Simulation summary

Q: What does r2SCAN give for CaThSe2 in R-3m?
A: The E_f is -1.94 eV/atom.

Q: What does r2SCAN+rVV10 give for ordered Sn0.5Ge0.5Se in P4/mmm?
A: The E_f is -0.26 eV/atom.